{"compound": "bare Mo(110) versus amorphous Si3N4 with surface densities of 4.3 nm⁻² NH2 and 4.3 nm⁻² NH", "system": "initial uptake of Mo(CO)6 after the inhibitor HCOOH (100 Pa; a layer with a one-molecule gap in each cell wherever it stays), precursor at 10 Pa", "method": "transition-state theory on rev-vdW-DF2//r2SCAN+rVV10 (no better than guessing on published processes)", "remark": "this method missed its lab check on sticking probabilities; first steps on ideal surfaces, not a film's selectivity; one patch of a glass that a learned potential made; the slab has a lower form; this approach missed its lab check on selectivity", "decadic logarithm of the uptake rate ratio r(Mo(110))/r(Si3N4) at 150 °C": -5.4}